{"compound": "ScV₃B₈", "space_group": "P6/mmm, hexagonal", "method": "r²SCAN", "ρph(300 K) in the ab plane [uOhm cm]": 10.79, "phonon resistivity ρph parallel to c at T = 300 K [uOhm cm]": 17.28, "electron-phonon coupling strength λ": 0.255, "mean free path le of conduction electrons at 300 K [nm]": 11.52}
{"compound": "CdTlAsSe", "space_group": "R3m, rhombohedral", "method": "PET-OMat-S (machine-learned potential)", "bulk modulus B [GPa]": 40}
{"compound": "MgY₂F₈", "space_group": "C2/m, monoclinic", "method": "SevenNet-0 (machine-learned potential)", "remark": "without LO-TO splitting", "highest-frequency Γ mode without LO–TO splitting [1/cm]": 577}
{"compound": "Zr₂TiAu", "space_group": "P4/mmm, tetragonal", "method": "PBEsol+DMFT", "highest long-lived on-site d-electron moment in the paramagnetic (PM) phase [Bohr magnetons]": 0.088, "largest instantaneous d-shell moment m_inst [Bohr magnetons]": 1.639, "mass enhancement m*/m": 1.044}